2H-WS2 (P63/mmc) substitutionally doped with iron to 7.7×10²⁰ cm⁻³ (4.17% of the tungsten sites), bulk layered crystal, periodic array of neutral dopants, at the undoped r2SCAN+rVV10 lattice, site symmetry -6m2, no spin-orbit coupling by r2SCAN on r2SCAN+rVV10 geometries (remark: not checked against measurements; another form is close in energy, and other methods may prefer it; the valence band edge is ill-defined) => average energy above EV of the second-lowest minority-spin Fe d-derived level in the CB 1.99 eV, bottom of the second-lowest minority-spin Fe d level in the conduction band above the valence band edge 1.91 eV, highest energy of the second-lowest minority-spin iron d level in the conduction band above the valence-band top 2.08 eV, filling of the second-lowest minority-spin Fe d level in the conduction band 0.0 %, Fe share of the second-lowest minority-spin Fe d level in the conduction band 44 %